First-principles data

Calculations on the surface step AlCl₃* + CoCl₂* → AlCl₄* + CoCl* on the Al/Co-terminated (110) face of CoAl with harmonic transition-state theory on rev-vdW-DF2 (remark: this method missed its lab check on barriers; a bond is so stretched that an adsorbate may be little more than its pieces; the program warned about an electronic state; only an estimate, as no saddle converged) yield a log10 of the backward rate constant in s⁻¹ (300 °C, per site at unit coverages) of -2.6.
With harmonic transition-state theory on rev-vdW-DF2, we obtain for SiCl₄* → SiCl₃* + Cl* on Mo(111) (remark: this method missed its lab check on barriers; it probably has a faster way to split; no saddle, as the path falls straight to the products; a reactant or product has no intact minimum; further bonds break past the saddle) a log10 of the backward rate constant in s⁻¹ (300 °C, per site at unit coverages) of 2.2.
Calculations on H₂(ads) → 2 H(ads) on Ru(0001) covered with 2.0 CH₂CHCHCH₂ nm⁻² (surface cell area 1.02 nm²) with harmonic transition-state theory on rev-vdW-DF2 (remark: this method missed its lab check on clean surfaces' barriers) yield a log10 of the backward rate constant in s⁻¹ (300 °C, per site at unit coverages) of 7.5 and a log10 of the reaction probability per collision from the gas (300 °C, if the layer doesn't block it) of 0.0.
With harmonic transition-state theory on r2SCAN+rVV10//rev-vdW-DF2, we obtain for dissociation of adsorbed Ti(CH₃)Cl₃ into adsorbed Ti(CH₃)Cl₂ and an adsorbed Cl atom on Al-terminated γ-TiAl(110) (remark: the same calculation in rev-vdW-DF2 missed its lab check on barriers; the energy of spin polarization is rev-vdW-DF2's; the slab's lower magnetic state isn't used) a log10 of the backward rate constant in s⁻¹ (300 °C, per site at unit coverages) of 12.3.